Bi₅La₃Mn in P6₃/mcm by GGA-PBE => largest atomic moment 3.76 μB, magnetisation 0.16 T, size of the spin polarisation at Fermi level 33 %, lead of parallel spins over the best other order 28 meV per magnetic atom
Al₅B₃CMo in P3m1 by r²SCAN => density 3.57 g/cm³, energy above competing phases 189 meV/atom, cohesive energy 5.04 eV/atom, states at Fermi level 0.25 per eV per atom
orthorhombic barium disilicide by r²SCAN => density 3.63 g/cm³, energy above competing phases -30 meV/atom, cohesive energy 4.25 eV/atom; vs measured: density = 3.54 g/cm³ (orthorhombic BaSi2 type)
N₂RbU in Imma by r²SCAN => formation energy -0.98 eV/atom
Cu₃K₄O₆ in C2/m by r²SCAN => net magnetic moment 0.08 μB/atom
Lu4CoMnO8 in P2/m by r2SCAN+U (remark: the magnetic order is undecided) => net magnetic moment 0.00 μB/atom
Ta3VMo2Os2 in R3m by r²SCAN => computed band gap 0.00 eV
Ag₃Au₂Ga₅O₁₀ in R3m by r²SCAN => density 8.49 g/cm³, energy above competing phases 3 meV/atom, cohesive energy 4.29 eV/atom
MnZrN in P4/mmm by r2SCAN+rVV10 => density 6.88 g/cm³, cohesive energy 6.05 eV/atom, states at Fermi level 0.48 per eV per atom
NaNi₂O₄ in C2/m by r²SCAN => spin polarisation of the current, negative for the minority spin 0.0 %
iron(III) hydroxide in Pm by r2SCAN+rVV10 => density 3.31 g/cm³, energy above competing phases 74 meV/atom, cohesive energy 4.16 eV/atom; vs measured: Fe(OH)3 (monoclinic): density = 3.12 g/cm³ (298 K); Fe(OH)3 (phase not stated): cohesive energy = 2639.8 kJ/mol (standard enthalpy of atomisation at 298 K)
B₂Fe₂V in Pmmn by GGA-PBE => density 6.55 g/cm³, energy above competing phases 67 meV/atom, cohesive energy 6.00 eV/atom, states at Fermi level 0.53 per eV per atom
LiNdSTe in R3̄m by HSE (remark: 4f levels left out) => computed least direct gap 2.26 eV, computed band gap with spin-orbit coupling 1.39 eV
hexagonal potassium fluorogermanate in P6₃mc by HSE => computed least direct gap 8.79 eV
FFeO₂Sr in P4/mmm by r²SCAN => computed least direct gap 1.03 eV
HgNTi₂ in P6₃/mmc by r²SCAN => net magnetic moment 0.00 μB/atom
AsHf₉Re₄ in P6₃/mmc by r²SCAN => net magnetic moment 0.00 μB/atom
CIrMn₃ in Pm3̄m by r²SCAN => energy above competing phases 133 meV/atom, states at Fermi level 0.48 per eV per atom
Ca2FeTaO6 in Fm-3m by r2SCAN+U => density 5.65 g/cm³
LiO₆ReSr₂ in I4/m by GGA-PBE => net magnetic moment 0.00 μB/atom
Ac₃As₅Hf in P6₃/mcm by r²SCAN => density 8.67 g/cm³, energy above competing phases 34 meV/atom, cohesive energy 4.91 eV/atom, states at Fermi level 0.22 per eV per atom
Mn2CrTe3 in P6322 by r2SCAN+rVV10 => largest atomic moment 4.38 μB, magnetisation 0.33 T, size of the spin polarisation at Fermi level 100 %, lead of parallel spins over the best other order -85 meV per magnetic atom
K3AuSn4 in Pmmn by r²SCAN => volume 36.5 Å³/atom
CoO₅PZn in C2/c by a test of r2SCAN+U's magnetic order (no splitting calculated) => mean altermagnetic splitting in HSE06 0.000 eV